DFT results

r²SCAN predicts that the calcium lanthanum hydride CaLaH5 [P4/mmm] has an E_f of -0.68 eV atom⁻¹.

r2SCAN+rVV10 gives BGGSe [P1] a total magnetic moment per atom of 0.00 μB per atom.